Simulation summary

With GGA-PBE, we obtain for Sn2CuAgNi4 (space group P4/mmm) (uniaxial [100] strain of +1%) a volume of 14.5 Å³ per atom.

Calculations on SnPbSeTe (space group R3m) with HSE yield a calculated band gap of 0.39 eV.

Calculations on Sr2Zr2Sb3Cl3 (space group Amm2) with GGA-PBE yield a density of states within about 0.2 eV of the Fermi level of 0.231 states/eV per atom.

With GGA-PBE, we obtain for GaScO3 (space group R3c) (fixed ScInO3 cell) a mean distance to the nearest neighbour of 1.916 Å and a mean distance from the Ga site to its 6 nearest neighbours of 2.366 Å.